Al₃Y (P6₃/mmc), 0.2 at.% excess Al
functional: r²SCAN + transition-state theory with r²SCAN vibrations
remark: this method missed its lab check on diffusion in compounds; a lower path may exist
activation energy for net-transport (non-tracer) diffusion of Y in the basal plane at 300 °C: 3.66 eV
log10 of the mass-transport (not tracer) diffusion coefficient of Y in cm²/s at 100 °C in the basal plane: -51.9
log10 of the mass-transport (not tracer) diffusion coefficient of Y in cm²/s at 300 °C in the basal plane: -34.6
log10 of the mass-transport (not tracer) diffusion coefficient of Y in cm²/s at 400 °C in the basal plane: -29.9
D_0,⟂c(Y), net-transport diffusion coefficient, not tracer: 0.003 cm²/s
ΔV* for Y diffusion ⊥ c (net transport, not tracer): 1.23 atomic volumes

gas-phase dissociative ionization e⁻ + CH2(SiMe3)2 → (CH3)3SiCHSi(CH3)3 + H⁺ + 2 e⁻, parent molecule: bis(trimethylsilyl)methane
functional: CCSD(T)//ωB97X-D3(BJ)
remark: not checked against measurements
E_th (thermochemical, 0 K): 17.79 eV

free-standing wurtzite (P6_3mc) AlN(11-20) slab with 12 cation layers, bare
functional: r²SCAN+rVV10
remark: not checked against measurements
cation interlayer distance d_1,2, counted from the surface and averaged over the two sides of the slab: 1.319 angstrom
cation interlayer distance d_2,3, counted from the surface and averaged over the two sides of the slab: 1.611 angstrom
cation interlayer distance d_3,4, counted from the surface and averaged over the two sides of the slab: 1.536 angstrom
cation interlayer distance d_4,5, counted from the surface and averaged over the two sides of the slab: 1.557 angstrom
cation interlayer distance d_5,6, counted from the surface and averaged over the two sides of the slab: 1.550 angstrom
cation interlayer distance d_6,7, counted from the surface and averaged over the two sides of the slab: 1.553 angstrom

ZrBe5 (P6/mmm), r2SCAN structure
functional: hybrid DFT (HSE06)
ρ₀λ product along a (constant mean free path approximation): 18.6 ×10⁻¹⁶ Ω m²
ρλ along the c axis at constant λ: 21.5 ×10⁻¹⁶ Ω m²
resistivity-mean free path product ρλ in the constant-λ approximation (from the orientationally averaged conductivity): 19.5 ×10⁻¹⁶ Ω m²

Ru (ruthenium) (P6₃/mmc), 1/3⟨11-20⟩(0001) edge dislocation, Burgers vector 1/3⟨11-20⟩, line along ⟨1-100⟩, glide plane (0001), dipole array with cores 23 Å apart
functional: DFT-PBEsol
remark: not checked against measurements; includes a splitting whose width the cell sets
core energy for a core radius of one Burgers vector: 0.606 eV/Å

interstitial H near the interface of amorphous Al2O3 on amorphous SiO2, 1.5 Å into the amorphous SiO2 from interface 2, bonded to 1 O at charge +1, bonded to 1 Al at charge -1
functional: DFT (r2SCAN)
remark: one site in one model; the H stays a proton, with its electrons on the stack's own atoms; the same calculation in HSE06 missed its lab check
effective correlation energy U (negative for negative-U behavior), charge state 0: -2.68 eV

TiN(111) + 1 ML O (next-layer N sites) + 1/3 ML H (on O), bis(ethylcyclopentadienyl)ruthenium adsorbed on a full inhibitor layer of trimethoxy(propyl)silane (bound by Si(nPr)(OMe)3 + H* → SiC5H13O2* + CH4O; 1.8 per nm²), less one molecule per cell,, 1.62 nm² cell
functional: transition-state theory on r²SCAN+rVV10
remark: not checked against measurements; with estimated vibrations
log10 of the frequency factor for molecular desorption in s⁻¹ at 250 °C: 18.2

amorphous InGaZnO4 of low density (5.24 g/cm³), O atom (neighbours Ga at 2.00 Å (which has 5 O), Zn at 2.03 Å (5 O), Zn at 2.08 Å (4 O), In at 2.10 Å (4 O); 2.91 Å from the defect) at an O vacancy (charge +2; the missing O was bonded to 1 In, 1 Ga and 1 Zn; nearest metals In at 2.6 Å, Zn at 2.9 Å and Zn at 3.4 Å)
functional: HSE06 ΔSCF on r²SCAN geometries
remark: not checked against measurements; a learned potential made the glass; includes a lasting rearrangement of the glass; without the cell's charged background, about 0.2 eV higher per unit of positive charge
core-electron binding energy shift ΔCEBE of O 1s from the O mean in the defect-free film: 0.67 eV

gaseous Lu(OH)2⁻, anion of: dihydroxolutetium
functional: ωB97M-V//ωB97X-D3(BJ)
2S+1 (ground state): 1

fcc aluminum, Sn-vacancy complex, in the lowest form on its migration path
functional: DFT (r2SCAN)
remark: the same calculation in PBEsol missed its lab check
P_min, lowest principal value of the elastic dipole tensor P_ij (P > 0 for expansion): 1.9 eV
median of the three elastic dipole tensor eigenvalues (positive when the crystal tends to expand): 4.2 eV
largest principal value of the elastic dipole tensor (positive for lattice expansion): 4.3 eV

HfZrO₄ (HZO) (Pc), Ge-on-Hf substitution, polar orthorhombic phase, Hf and Zr in alternate (001) planes, charge 0
functional: DFT (r2SCAN)
remark: such values missed their lab check
initial-state O 1s ΔBE referenced to the defect-free host (1 atom, distance to defect center 1.9 Å, algebraic minimum over 2 nonequivalent sites at that distance): 0.17 eV
initial-state ΔE_B(O 1s) w.r.t. perfect crystal (avg. of 2 atoms at r = 1.9 Å from defect center, higher-valued of 2 site types at this r): 0.33 eV
initial-state chemical shift of the O 1s binding energy with respect to the defect-free host, averaged over 2 atoms located 2.0 Å from the center of the defect: 0.19 eV
defect-induced change in the 1s binding energy of one oxygen atom 2.2 Å from the center of the defect (initial-state model, relative to the perfect crystal): -0.02 eV
defect-induced change in the 1s binding energy of one oxygen atom 2.8 Å from the center of the defect (initial-state model, relative to the perfect crystal): -0.61 eV
defect-induced change in the 1s binding energy of one oxygen atom 3.2 Å from the center of the defect (initial-state model, relative to the perfect crystal): 0.06 eV

4H-silicon carbide (P6₃mc), carbon divacancy, 4H polytype, charge +1, spin 1/2, on the hexagonal site of C and the quasi-cubic site of C, about Cs symmetry, nucleus: C with 4 Si at 1.87 to 2.03 Å, 3.43 Å from the atom with the most spin, mean of 2 alike
functional: PBEsol on HSE06 geometries
carbon-13 contact hyperfine coupling: 30.4 MHz
¹³C anisotropic hyperfine parameter b (A∥ = a + 2b): 4.32 MHz
net spin within the atom's Voronoi cell: 0.045 electrons

neon–zinc neutral-atom pair in isolation, lowest electronic state found, relative to the separate atoms
functional: scalar-relativistic LDA
remark: not checked against measurements
two-body interaction energy at 1 Å separation: 46.33 eV
two-body interaction energy at 1.1 Å separation: 28.07 eV
two-body interaction energy at 1.2 Å separation: 17.22 eV
two-body interaction energy at 1.3 Å separation: 10.76 eV
two-body interaction energy at 1.4 Å separation: 6.880 eV
two-body interaction energy at 1.5 Å separation: 4.500 eV

ferroelectric orthorhombic phase of ZrO₂ with 6.25% Si on cation sites, the dopants filling neighbouring cation layers perpendicular to [010] one after another, stress-free, Zr30Si2O64 cell
functional: hybrid DFT (HSE06)
remark: not checked against measurements
a-axis length: 5.287 angstrom
unit-cell dimension along the b axis: 5.031 angstrom
lattice parameter c: 5.076 angstrom

Rh (rhodium) (Fm-3m), under a constant hydrostatic pressure of 8 GPa, in tension along [111], other stresses relaxed, stress and strain counted from the hydrostatic state
functional: DFT (r2SCAN)
remark: run without spin, though a magnetic state lies lower at the highest stress
lateral strain normal to both the tensile axis and [1-10] at 1% elongation: -0.2 %
lateral strain normal to both the tensile axis and [1-10] at 2.5% elongation: -0.5 %
lateral strain normal to both the tensile axis and [1-10] at 5% elongation: -0.9 %
lateral strain normal to both the tensile axis and [1-10] at 7.5% elongation: -1.3 %

adsorbate-free cubic-phase TaN(100) with structural distortion, surface Ta atom (bonded to 5 N, and to C of the adsorbate; 0.6 Å below the adsorbate-free surface's top heavy atom; one of 2 alike) beside intact adsorbed hexafluoroacetylacetone (enol), coverage 0.65 per nm²
functional: RPBE ΔSCF on r²SCAN+rVV10 geometries
remark: its lab check passed, but had no case like this; the thin slab distorts; the surface is metastable, as it has a lower form; the slab is probably too thin, so it may be 0.4 eV off
Ta 4f7/2 binding energy shift relative to the substrate peak: -0.26 eV

wz-CoO(0001) with 5.7 bridging OH nm⁻², as a model of the native oxide on cobalt, reaction HfCp(OMe)3 → Hf(C5H5)(OMe)2* + OMe* (HfCp(OMe)3 = (cyclopentadienyl)trimethoxohafnium), 1.40 nm² cell
functional: HSE06-D3(BJ)//r²SCAN+rVV10
remark: r2SCAN+rVV10 missed its lab check on barriers; includes a rearrangement of the surface; other bonds change too; the saddle may be that of another motion
surface reaction barrier starting from the adsorbed state: 0.39 eV

near-interface oxygen vacancy at Al₂O₃/4H-SiC(0001), 0.5 Å into the amorphous Al2O3 from interface 2, the C face, (000-1), of 4H-SiC against Al2O3, at a site bonded to 1 Al + 1 C
functional: hybrid DFT (HSE06)
remark: one site in one model; not converged with the cell's size; this method missed its lab check
Fermi level above the 4H-SiC VBM at which charge states 0 and -2 have equal formation energy: 1.56 eV
depth of the 0/-2 charge transition level below the conduction band edge of 4H-SiC: 1.57 eV
0/-2 CTL referenced to the VBM of amorphous Al₂O₃: 3.96 eV
(0/-2) charge transition level below the CBM of amorphous Al₂O₃: 1.48 eV

the first intermediate in the aqueous cleavage of the Si-O bond of Si(C2H5)(OH)2-OSiH3 (a cluster model of a low-k film or a silane's monolayer) by HF, 3 further explicit waters, etchant at 1 mol/L, associative path; at this point: adduct
functional: B3LYP-D4/C-PCM
Si–O distance to the leaving group: 1.812 angstrom
length of the new Si-F bond: 1.777 angstrom
angle between the newly formed bond and the leaving-group bond: 172 degrees

diamond-cubic germanium (Fd-3m), F interstitial neighboring a substitutional P impurity, at the measured lattice, charge 0, C3v symmetry, local vibrational mode: the 2nd highest of 2, shared by the defect's F and P
functional: DFT-PBEsol
remark: the cell may be too small
ω_harm (64-site cell, 1 k-point): 299 1/cm

amorphous Al2O3, reaction Al-O + HF → Al-F + H-O of one molecule with one Al-O bond, at the bond with the lowest transition state found
functional: PBE0-D3(BJ) on r²SCAN+rVV10 geometries
remark: barely checked against measurements; a learned potential made the glass; probably about 0.2 eV too low, to judge by coupled cluster on molecules; the search is unsure in glasses with a metal; the molecule may have easier ways to react; includes the molecule's move from another atom, where it may react more easily
activation energy relative to the molecule's lowest-energy state next to the bond: 0.04 eV

gas-phase dissociative electron attachment e⁻ + MeCN → CH2CN + H⁻, parent molecule: acetonitrile
functional: B2GP-PLYP-D3(BJ)//ωB97X-D3(BJ)
remark: not checked against measurements
E_th (thermochemical, 0 K): 3.53 eV

third intermediate in the aqueous cleavage of the Si-O bond of Si(OH)2-O in the ring Si(OH)2O(Si(OH)2O)3 (a cluster model of SiO2) by water, 3 further explicit waters, in pure water, associative path; at this point: adduct
functional: ωB97M-V/SMD//B3LYP-D4
Si(central)–O(leaving) Wiberg index: 0.30
IAO net charge q(Si) of the central atom: 1.89 e
leaving-oxygen IAO charge: -0.85 e

CO₂ on Ni-terminated δ-Ni₂Si(100), indexed with b < a < c
functional: detailed balance with unit sticking on rev-vdW-DF2
remark: this method missed its lab check on binding energies
log10 of the thermal desorption rate constant k_des in s⁻¹ at 200 °C: 11.7
log10 of the thermal desorption rate constant k_des in s⁻¹ at 300 °C: 12.4
log10 of the thermal desorption rate constant k_des in s⁻¹ at 400 °C: 12.8